- amorphous In-Ga-Zn-O (In:Ga:Zn = 1:1:4), O vacancy holding one H (charge 0; with one electron trapped on metals): HSE06 on r2SCAN geometries (remark: not checked against measurements; a learned potential made the glass; such forms are almost never the stable ones; most sites may ionize in a larger cell; some sites have a separate and much higher structure than the next lower charge's) standard deviation of the full EPR spectrum due to In, Ga and H hyperfine coupling, averaged over 11 sites 234.8 mT, rms width of the whole ESR spectrum from In, Ga and H hyperfine splittings (smallest of 11 sites) 5.7 mT, SD of the complete ESR hyperfine pattern from In, Ga and H (maximum of 11 sites) 748.6 mT, site-to-site variability (1σ) of the overall EPR envelope width, taken as a standard deviation, from In, Ga and H hyperfine structure (11 sites) 272.0 mT